Computed values

crystal  space group  case  functional  remark  result
monoclinic ZrO2(-111) hydroxylated to 4.5 bridged OH groups/nm²  -  C atom (bonded to 2 H, N and C) of intact adsorbed (3-aminopropyl)triethoxysilane, θ = 0.75 nm⁻²  PBEsol ΔSCF on r²SCAN+rVV10 geometries  not checked against measurements; a bond of the surface opens  core-level C 1s binding-energy shift (relative to C bonded to 2 H, N and C in gaseous APTES) -0.42 eV
monoclinic HfO2  P21/c  F on O's site next to Ti on Hf's site, charge -1, spin 1, on the O site with 3 Hf at a mean 2.08 Å, about C1 symmetry, nucleus: Ti with 6 O at 2.13 to 2.34 Å and 1 F at 2.22 Å, part of the defect and with the most spin  r²SCAN on HSE06 geometries  transition-metal guests' couplings missed their lab check; much of the isotropic part may be the PAW potential's error; the orbital term is left out, and may be large; in a test radical the isotropic part was over 25% off the all-electron value  ⁴⁷Ti isotropic hyperfine coupling constant 21.5 MHz
amorphous In-Ga mixed oxide with a molar In-to-Ga ratio of 1:5  -  O atom (bonded to 3 Ga; 3.58 Å from the defect) at an O vacancy (charge 0; the missing O was bonded to 3 Ga; nearest metals Ga at 1.5 Å, Ga at 1.8 Å, Ga at 2.4 Å, Ga at 2.9 Å and In at 3.6 Å)  HSE06 on r²SCAN geometries  such values missed their lab check; a learned potential made the glass  C_Q(¹⁷O) 4.81 MHz
gaseous AlMe2(dmp)  -  name: (3-dimethylaminopropyl)dimethylaluminium  G0W0@ωB97X-D3(BJ)//ωB97X-D3(BJ)  not checked against measurements  BE of occupied level 2 (levels counted from the highest, degeneracies grouped) 9.2 eV; BE of occupied level 3 (levels counted from the highest, degeneracies grouped) 10.4 eV; BE of occupied level 4 (levels counted from the highest, degeneracies grouped) 11.8 eV; BE of occupied level 5 (levels counted from the highest, degeneracies grouped) 11.9 eV; BE of occupied level 6 (levels counted from the highest, degeneracies grouped) 12.6 eV; BE of occupied level 7 (levels counted from the highest, degeneracies grouped) 12.9 eV
amorphous SiO2 at a free-OH density of 1.4 nm⁻²  -  reaction Si* + 4 CF3COOH(g) → Si vacancy holding 4 H + Si(CF3COO)4(g) at a top Si atom (originally bonded to 4 O), 1.45 nm² supercell  r²SCAN+rVV10  this method missed its lab check on which materials etch; a state may be metastable; another Si also takes a fifth neighbour, which the equation doesn't show; one patch of a glass that a learned potential made; the site is in a strained three-membered ring; the surface is metastable, as it has a lower form  overall ΔE per removed atom -1.53 eV
amorphous In-Ga oxide (In:Ga = 2:1)  -  O atom (bonded to 2 In and 1 Ga; 3.37 Å from the defect) at an O vacancy (charge +2; the missing O was bonded to 2 In and 2 Ga; nearest metals In at 1.8 Å, Ga at 2.1 Å, In at 2.2 Å, Ga at 2.6 Å and Ga at 3.4 Å)  r²SCAN  not checked against measurements; a learned potential made the glass; includes a lasting rearrangement of the glass; without the cell's charged background, about 0.2 eV higher per unit of positive charge; with the core hole its sign may differ  initial-state O 1s binding energy relative to the average for oxygen in the defect-free film 0.14 eV; initial-state O 1s core-level binding energy shift relative to the same atom in the defect-free structure 0.33 eV
MoCp(CO)2(NO) adsorbed on Mo(110) precovered with 9.1 CO per nm²  -  supercell area of 1.75 nm²  r²SCAN+rVV10//rev-vdW-DF2  the same calculation in rev-vdW-DF2 missed its lab check on clean surfaces; an adsorbed state may be short-lived; it may split as it lands  adsorption energy penalty vs. the clean surface (positive = weaker binding) 1.16 eV
β-Ga2O3:Mn (C2/m) with [Mn] = 3.2×10²¹ cm⁻³ (8.33% of the Ga sites)  -  periodically repeated neutral dopants, site with 6 O neighbors and point symmetry m, r2SCAN lattice constants of the pristine host, no SOC  r²SCAN  not checked against measurements; another form is close in energy, and other methods may prefer it  atom-projected weight of Mn at the conduction band edge E_C 1.9 %; minority-spin CBM minus majority-spin CBM 0.035 eV
a-InGaZnO (In:Ga:Zn = 1:3:2) with one O atom replaced by Cl  -  O site originally coordinated by Ga (1.89 Å) and three Zn (1.99, 1.99 and 2.00 Å)  HSE  a learned potential made the glass; not checked against measurements; one site in one model; may include the glass's own relaxation; includes a lasting rearrangement of the glass  Fermi level, counted upwards from the conduction band minimum, at which the ion takes two electrons and parts into a neutral O vacancy and a distant ion (charge +1) 0.38 eV
symmetric Σ5 [001] tilt grain boundary on the (210) plane of CsCl-type RuAl containing Co in place of Ru  -  areal solute density 2.51 atoms/nm²  LDA + Landauer transport  the same calculation in r2SCAN missed its lab check on pure metals' clean boundaries; the functionals differ widely on the added resistance; what a magnetic solute adds depends strongly on the functional; may not be converged; its magnetic state is unsure  change in specific resistance relative to the clean grain boundary 0.15 fΩ m²; specific resistance 1.83 fΩ m²; R̄ 71.1 %; ballistic Landauer conductance per unit area 0.3882 ×10¹⁵ S/m²
Al (aluminium)  Fm-3m  kink on the close-packed B-type step (triangular microfacet) on the (111) surface, 6-fold coordinated Al site (neighbors within 3.41 Å) on vicinal (9 11 5) with 8.2 Å wide terraces and a kink–kink distance of 7.1 Å, no reconstruction  GGA-PBEsol  -  outward displacement from the bulk position normal to the vicinal surface -0.10 angstrom; mean bond-length relaxation (d − d_bulk)/d_bulk -2.6 %
clean GaN(10-10)  -  reaction CBr4(g) → CBr3* + Br* (dissociative adsorption; CBr3 goes to the Ga atom and Br to the N atom) at two bonded surface atoms (bare Ga and bare N), 1.32 nm² cell  rev-vdW-DF2//r²SCAN+rVV10  not checked against measurements  reactant adsorption energy (negative if bound) -0.97 eV; reaction energy ΔE, separated reactants → product -1.42 eV
4H-carborundum  P6_3mc  vanadium dopant on a Si site adjacent to a Cl dopant on a C site, 4H polytype, charge 0, spin 1, on the quasi-cubic site of C and the quasi-cubic site of Si, about Cs symmetry, nucleus: Si with 4 C at 1.84 to 1.90 Å, 3.16 Å from the atom with the most spin, mean of 4 alike  PBEsol on HSE06 geometries  -  Voronoi spin population of the atom 0.009 electrons
amorphous Si3N4 with 4.3 NH2 and 4.3 NH per nm²  -  reaction N-H* + SiH3(NiPr2) → N-SiH3* + HNiPr2 (first ligand exchange), 1.16 nm² cell  HSE06-D3(BJ)//r²SCAN+rVV10  not checked against measurements; its edge-sharing tetrahedra may be unusually reactive; one patch of a glass that a learned potential made  overall reaction energy ΔE (isolated reactants → isolated products) -0.61 eV; net energy change for adsorption plus surface reaction, starting from separated reactants and excluding product desorption -1.09 eV; E_des of the gas-phase product 0.48 eV
GaAs (gallium monoarsenide)  -  Li interstitial adjacent to a C dopant on an As site, charge 0, atom: Li with 1 C at 2.21 Å, 3 As at 2.49 Å and 6 Ga at 2.62 to 2.95 Å, part of the defect  r²SCAN ΔSCF  such values missed their lab check, which had only other elements; one k-point can split like atoms by about 0.3 eV  Li 1s XPS chemical shift vs. Li on the Ga site (q = -2) 2.58 eV; initial-state Li 1s binding-energy shift with respect to the Li_Ga defect with charge -2 2.46 eV; final-state contribution to the Li 1s core-level shift relative to Li on the Ga site in charge state -2 0.12 eV
cubic diamond (carbon)  -  C self-interstitial adjacent to substitutional Sn, charge +1, Cs symmetry, local vibrational mode: the 2nd highest of 4 found about its light atoms  RPBE at r²SCAN's lattice  the defect has a further local mode, which wasn't calculated  harmonic vibrational frequency 1676 cm-1